Ba2LaFeO6 in Fm-3m, No. 225, cell parameters taken from Ba2ScFeO6 by HSE => max. atomic spin moment ms 2.624 μ_B
Nb2TiMo4 in R3m, No. 160 by SevenNet-l3i5 (machine-learned potential) (remark: without LO-TO splitting) => highest phonon wavenumber at q = 0 (without LO–TO splitting) 242 cm-1
CaBi2TiO6 in R3, No. 146 by RPA@r2SCAN => heat of formation -2.28 eV atom⁻¹
ordered Rb0.5K1.5ZnAsH in Pm, No. 6, -3.6% axial strain in the [001] direction by r²SCAN => static dielectric constant κ 9.0
ordered BaPdSi0.5Ge2.5 in Amm2, No. 38, [010], [100] shear strain component = +1.2% by r²SCAN => lowest optical-branch frequency at the BZ center (negative for an imaginary mode) 80.36 cm-1
monoclinic BaCO3 by r²SCAN => heat of formation -2.46 eV atom⁻¹ [measured: BaCO3 (witherite, Pnma): formation enthalpy -1219 kJ/mol (298 K)]
Co2NiSi3 in C2/m by PET-OMat-S (machine-learned potential) => mean atomic volume 11.2 A^3/atom
Hf4InB2P in P-6m2, No. 187 by r²SCAN => phonon-limited basal-plane resistivity at 300 K 32.29 uOhm cm, ρc (phonon-limited, 300 K) 596.4 uOhm cm, electron-phonon interaction constant lambda 0.625, electron mean free path at 300 K 3.471 nm
hcp Cd in P63/mmc, -2.25% uniaxial strain along [11-20], other dimensions held by rSCAN (remark: doubtful) => Fermi-surface average of vF 12.53 10⁵ m/s
Zr5VC6 in P-3m1 by GGA-PBEsol => compression modulus 246 GPa
TaNi2 in Fd-3m, No. 227 by r²SCAN => density ρ 13.10 g/cc, mean nearest-neighbour (NN) spacing 2.510 Å, a-axis lattice constant 6.714 Å, mean bond length at the Ni site for 6-fold coordination 2.374 Å
Cd2Sc3InO8 in R-3m, No. 166 by r²SCAN => mean atomic volume 13.2 A^3/atom